Simulation summary

When H diffusion along the Σ11 (113)[1-10] symmetric tilt grain boundary in bcc Mo is calculated with GGA-PBEsol (remark: the same calculation in r2SCAN missed its lab check), the migration barrier of the interstitial H (along [1-10]) is 0.40 eV and the migration barrier of the interstitial H (along [33-2]) is 1.26 eV.
When hydrogen diffusion along the (20-21)[1-210] symmetric tilt grain boundary in hexagonal close-packed ruthenium is calculated with RPBE (remark: the same calculation in r2SCAN missed its lab check), the migration barrier of the interstitial H (along [1-210]) is 0.08 eV and the migration barrier of the interstitial H (along [10-1-4]) is 0.81 eV.